First-principles data

| Formula | Symmetry | Theory | Result |
|---|---|---|---|
| zirconium zinc antimonide Zr5Zn2Sb | I4/mcm, tetragonal | r²SCAN | worst-axis ρ_0λ 32.3 ×10⁻¹⁶ Ω m²; current spin polarization 26 % |
| YZrRu2 intermetallic | P4/mmm, tetragonal | r²SCAN | intraband plasma frequency 6.03 eV; root mean square (RMS) electron velocity on the Fermi surface 8.22 ×10⁵ m/s; product of resistivity and mean free path 11.3 ×10⁻¹⁶ Ω m²; lowest Drude plasma frequency 5.90 eV; ω_p,max 6.28 eV; product of resistivity and electron mean free path along the most favourable axis 10.4 ×10⁻¹⁶ Ω m² |
| InAl11O17 | P63/mmc | HSE06 | calculated minimum direct band gap 4.80 eV; calculated band gap in the presence of spin-orbit coupling 4.72 eV |
| CaSe2O6 | P2_1/c, monoclinic | r²SCAN shifted to the HSE06 gap | refractive index n along [010] at λ = 589 nm 1.68; index of refraction at 589 nm along a principal axis tilted 15° from a 1.75; RI at 589 nm (20° from the c axis) 1.78 |
| ScPd3 intermetallic | P6_3/mmc, hexagonal | r²SCAN | zz component of the Sc electric-field-gradient tensor in its principal axis system -0.47 ×10²¹ V/m²; EFG asymmetry parameter η at the Sc site 0.00; Sc quadrupolar coupling magnitude 2.50 MHz; maximum scandium nuclear quadrupole resonance (NQR) frequency 0.536 MHz; zz component of the Pd electric-field-gradient tensor in its principal axis system -4.97 ×10²¹ V/m²; EFG asymmetry parameter η at the Pd site 0.34 |
| Ba3GeTe4 | Pmn2_1, orthorhombic | r²SCAN+rVV10 | calculated minimum direct band gap 2.13 eV; calculated band gap in the presence of spin-orbit coupling 1.68 eV |
| Bi2Cu2ScO4S2 | I4/mmm, tetragonal | r²SCAN+rVV10 | C11 183 GPa; C12 98.7 GPa; C13 40.8 GPa; C33 109 GPa; C44 35.0 GPa; C66 88.1 GPa |
| lithium barium rhenium oxide LiBa3Re2O9 | P-3m1, trigonal | r²SCAN | Ba 5d partial density of states at the Fermi level per eV per Ba atom 0.026; Re 5d partial density of states at the Fermi level per eV per Re atom 0.56; O 2p partial density of states at the Fermi level per eV per O atom 0.074 |
| CaLaB5O10 | P21/c | r²SCAN | La quadrupolar coupling magnitude 57.6 MHz; maximum lanthanum nuclear quadrupole resonance (NQR) frequency 11.1 MHz |
| ytterbium iron oxide Yb3Fe5O12 | Ia-3d, cubic | r²SCAN+U | avg. Bader charge (Yb) 2.18 e; avg. Bader charge (Fe) 1.84 e; avg. Bader charge (O) -1.31 e |
| YNiRhSn intermetallic | F-43m, cubic | r²SCAN | avg. Bader charge (Y) 1.61 e; avg. Bader charge (Ni) -0.48 e; avg. Bader charge (Rh) -1.14 e; avg. Bader charge (Sn) 0.01 e |
| Heusler YAu2In | Fm-3m | r²SCAN | bare conduction-electron plasma energy E_p 6.39 eV; lowest plasmon energy 12.13 eV; plasmonic figure of merit −ε′/ε″ at 633 nm 1.6; solar-weighted absorptance of an optically thick sample 28 %; visible light transmittance of a 10 nm film 38 %; ⟨ε_2^inter⟩ (800–2500 nm) 40 |